the reaction MoCp(CO)2(NO)* → MoCp(CO)2* + NO* on Mo(110) precovered with 6.8 O per nm², 1.75 nm² cell
functional: RPBE//rev-vdW-DF2
remark: only an estimate, as no saddle converged
transition-state energy relative to the gas-phase reactant: -1.50 eV
ETS(covered) − ETS(clean), both relative to the gas phase: 1.46 eV